DFT results

1. InAl3P2Sb2 [P-4m2]: PBEsol E_form -0.22 eV atom⁻¹
2. Mo6PtRh [Pm-3]: SCAN+rVV10 mean atomic volume 15.1 Å3/atom
3. BaCu2GeS3Se [P1]: SCAN0 calculated energy gap 2.77 eV
4. LaInO3 [P21/m]: HSE12s calculated energy gap 4.01 eV